{"formula": "TlPbTeCl", "sg": "R3m", "xc": "HSE06", "calculated minimum direct energy gap [eV]": 1.394}